Compound, Space group, Functional, Atomic volume [A^3/atom]
Ag3Ga2P3, P1, r2SCAN+rVV10, 19.1
Ti3Nb2Mn6Zn, No. 2, r2SCAN, 15.2